DFT results

Crystal & Space group & Case & Method & Remark & Result \\
\hline
O$_4$SnTi & Cmmm, #65 & (0 1 0) surface plane & DFT-r2SCAN & - & surface energy γ 1.03 J m⁻² \\
chalcopyrite zinc tin phosphide & I$\bar{4}$2d, #122 & - & DFT-r2SCAN & without LO-TO splitting & highest-frequency Γ mode without LO–TO splitting 356 1/cm \\